Computed values

compound  symmetry  system  method  remark  result  experimental value
(001)-oriented V4CuTe8 surface  F-43m, No. 216  5.4 Å film  r²SCAN  -  work function 5.0 eV  -
ordered K0.8Na0.2At  R-3m, No. 166  neutral astatine-on-potassium antisite defect (site 2 of 2), 30-atom cell, from the pure elements  HSE06  doubtful: it includes the strain energy of another functional's geometry  defect formation energy 3.6 eV  -
(110)-oriented LaYGa2 surface  P4/mmm, No. 123  15.3 Å film  r2SCAN+SOC  -  density of states within about 0.2 eV of the Fermi level 0.523 states/eV per atom  -
CaSb  R3m  -  GGA-PBEsol  -  energy of formation -0.8 eV per atom  -
BiInS3  Pnma  As substituting for Bi, 1 in 8  HSE06  doubtful: it includes the strain energy of another functional's geometry  substitution energy 0.6 eV  -
TiMoC  I41md, No. 109  tungsten substituting for molybdenum, 1 in 10  r²SCAN  -  substitution energy 0.1 eV  -
Rb2HOCl  P21/m  (010) surface, 6.6 Å film  r²SCAN  -  electron affinity 0.8 eV  -
Rh3Sn4  -  (100) surface slab, about 12 Å thick, with Co for the outermost Rh  HSE06  -  density of states within about 0.2 eV of the Fermi level 0.415 states/eV per atom; spin polarisation near the Fermi level 15.14 %; largest spin moment on one atom 1.818 μB  -
ordered Cs0.4Li0.6I  C2/m, No. 12  tellurium substituting for iodine (3-fold site), 10% Te  EV93  -  net spin moment of the cell 1.003 μB; largest spin moment on one atom 0.446 μB  -
Mg5LaY2  I4/mmm, No. 139  neutral lanthanum-on-yttrium antisite defect, 40-atom cell  r²SCAN  -  density of states within about 0.4 eV of the Fermi level 0.721 states/eV per atom  -
FeAl3  P42/mnm  -  SevenNet-0 (machine-learned potential)  -  energy of formation -0.3 eV per atom  FeAl3 (C2/m): formation enthalpy -27 kcal/mol, or -0.293 eV/atom (298 K)
TaPd8  I4/mmm  (100) surface, 16.5 Å film  r2SCAN+SOC  doubtful: it includes the strain energy of another functional's geometry  surface energy 1.9 J/m²  -
Zr3TaC2  P-3m1  -  r²SCAN  -  calculated band gap 0.0 eV  -
Hf5IrGa2  Fmmm, No. 69  scandium substituting for hafnium (6-fold site), 1 in 20  HSE06  -  density of states within about 0.4 eV of the Fermi level 0.774 states/eV per atom  -
(110)-oriented YScAgCu surface  F-43m, No. 216  9.7 Å film  LDA  -  work function 2.9 eV  -
Ta2RuN3  P-62m, No. 189  -  r2SCAN+SOC  -  calculated band gap 0.0 eV  -
ordered MgIn0.8Ga0.2  P4/mmm, No. 123  neutral vacancy on the magnesium sublattice (site 3 of 3), 40-atom cell, from the pure elements  r2SCAN+D3(BJ)-ATM  doubtful: it includes the strain energy of another functional's geometry  defect formation energy 0.7 eV  -
Ta3Ru3GeSi2  P-62m, No. 189  -  r²SCAN  -  energy of formation -0.6 eV per atom  -
PbSiGe6  I-4  -  LDA  doubtful: it includes the strain energy of another functional's geometry  energy of formation 0.1 eV per atom  -
SiBiTe3  -  tin substituting for bismuth in a sheet, 16.7% Sn  GGA-PBEsol  doubtful  work function 4.8 eV  -
Nb6Mo5Rh  C2/m  -  HSEsol  -  density of states within about 0.4 eV of the Fermi level 0.465 states/eV per atom  -
(10-10)-oriented Ti2CuAl3 surface  P63/mmc, No. 194  4.4 Å film  GGA-PBEsol  -  calculated band gap 0.0 eV  -
MgW2O6  Pmn21  S substituting for O (site 1 of 4), 1 in 24  vdW-DF-cx  doubtful: it includes the strain energy of another functional's geometry  substitution energy 3.7 eV  -
UNi2Al3  Cmmm  La substituting for U, 1 in 6  GGA-PBEsol  -  lattice constant a 5.159 Å; lattice constant b 8.931 Å; lattice constant c 4.002 Å; mean distance from the doped site to its 18 nearest neighbours 3.217 Å; change in volume per atom 1.526 %  -